First-principles data

LAK on r2SCAN geometries run on underdense amorphous InGaZnO₄ of density 5.24 g/cm³, O atom (bonded to 3 In and 1 Zn; 3.84 Å from the defect) at an O vacancy (charge 0; the missing O was bonded to 1 In, 1 Ga and 1 Zn; nearest metals Zn at 1.7 Å, In at 1.7 Å, Ga at 2.8 Å, In at 3.1 Å and Ga at 3.3 Å) (remark: such values missed their lab check; a learned potential made the glass) finished: ¹⁷O quadrupole coupling constant (C_Q) = 2.03 MHz
rev-vdW-DF2 run on 6-atom Cu cluster on hydroxylated monoclinic HfO2(-111), with 2.3 terminal OH and 2.3 bridging OH per nm², unreacted with the surface (remark: the same calculation in r2SCAN+rVV10 missed its lab check) finished: energy of the heaped or upright form less the flat-lying form = -0.05 eV
LAK on r2SCAN geometries run on amorphous oxide with a metal composition of In:Ga:Zn = 4:1:1, O atom (bonded to 1 In, 1 Ga and 1 Zn at 1.84 to 2.12 Å), defect-free, quenched sample 2 (remark: such values missed their lab check; a learned potential made the glass) finished: ¹⁷O quadrupole coupling constant (C_Q) = 5.12 MHz
r2SCAN run on amorphous oxide with a metal composition of In:Ga:Zn = 2:3:1, O atom (bonded to 3 In and 1 Ga; 1.94 Å from the defect) at interstitial H (charge -1; as a hydroxyl; nearest metals Ga at 2.3 Å, Ga at 2.4 Å, Ga at 2.5 Å, In at 2.5 Å and In at 2.8 Å) (remark: such values missed their lab check; a learned potential made the glass; it may ionize in a larger cell; metals trap two of the electrons, and in HSE06 such forms are almost never as stable as charge +1) finished: ¹⁷O quadrupole coupling constant (C_Q) = -2.92 MHz, quadrupole asymmetry parameter η = 0.38